DFT results

Formula  Space group  Theory  Result
Sc4AlN2S  P-6m2  r2SCAN meta-GGA  ωp 3.42 eV; rms band velocity at the Fermi level 4.17 ×10⁵ m/s; ρ0 × λ 17.9 ×10⁻¹⁶ Ω m²; smallest principal plasma frequency 1.05 eV; maximum plasma frequency 4.12 eV; ρ0λ along the best axis 12.3 ×10⁻¹⁶ Ω m²
Mg2Ir3Sn2  R-3m  r2SCAN meta-GGA  ωp 4.72 eV; rms band velocity at the Fermi level 5.37 ×10⁵ m/s; ρ0 × λ 14.2 ×10⁻¹⁶ Ω m²; smallest principal plasma frequency 2.61 eV; maximum plasma frequency 5.48 eV; ρ0λ along the best axis 11.1 ×10⁻¹⁶ Ω m²
As3P2TeY6  C2/m, monoclinic  r2SCAN meta-GGA  ωp 3.17 eV; rms band velocity at the Fermi level 7.51 ×10⁵ m/s; ρ0 × λ 38.0 ×10⁻¹⁶ Ω m²; smallest principal plasma frequency 2.73 eV; maximum plasma frequency 3.51 eV; ρ0λ along the best axis 32.2 ×10⁻¹⁶ Ω m²
La8Ru2Zn  C2/m  r2SCAN meta-GGA  ωp 1.90 eV; rms band velocity at the Fermi level 2.18 ×10⁵ m/s; ρ0 × λ 32.9 ×10⁻¹⁶ Ω m²; smallest principal plasma frequency 1.74 eV; maximum plasma frequency 2.09 eV; ρ0λ along the best axis 28.5 ×10⁻¹⁶ Ω m²
Ag2InZr  Fm-3m, cubic  r2SCAN meta-GGA  ωp 4.86 eV; rms band velocity at the Fermi level 7.00 ×10⁵ m/s; ρ0 × λ 14.6 ×10⁻¹⁶ Ω m²
AsMnPdPt4  P4/mmm, tetragonal  r2SCAN meta-GGA  ωp 5.16 eV; rms band velocity at the Fermi level 7.34 ×10⁵ m/s; ρ0 × λ 14.4 ×10⁻¹⁶ Ω m²; smallest principal plasma frequency 5.08 eV; maximum plasma frequency 5.31 eV; ρ0λ along the best axis 14.3 ×10⁻¹⁶ Ω m²
Ca2ScZn3  Cmmm  r2SCAN meta-GGA  ωp 4.07 eV; rms band velocity at the Fermi level 5.04 ×10⁵ m/s; ρ0 × λ 16.0 ×10⁻¹⁶ Ω m²; smallest principal plasma frequency 3.31 eV; maximum plasma frequency 4.48 eV; ρ0λ along the best axis 14.1 ×10⁻¹⁶ Ω m²
As4HfNi3PdTiZr  Pm, monoclinic  r2SCAN meta-GGA  ωp 1.05 eV; rms band velocity at the Fermi level 1.99 ×10⁵ m/s; ρ0 × λ 96.7 ×10⁻¹⁶ Ω m²; smallest principal plasma frequency 0.81 eV; maximum plasma frequency 1.16 eV; ρ0λ along the best axis 73.0 ×10⁻¹⁶ Ω m²